DFT results

| Crystal | System | Functional | Remark | Ga-Cl distance at the transition state (a bond that the reaction forms) [Å] | Cl-H distance at the transition state (a bond that the reaction breaks) [Å] | Lower bound on the transition state's imaginary frequency [cm-1] |
|---|---|---|---|---|---|---|
| fluorinated β-Ga2O3(010), with 2.9 terminal F and 8.7 bridging F per nm² | etch step *GaF3 + HCl(g) → *GaF3-Cl + H (on 1 O) (HCl splitting its H-Cl bond), simulation cell of 1.37 nm² | r2SCAN+rVV10 | the surface is metastable, as it has a lower form | 2.85 | 1.54 | 291 |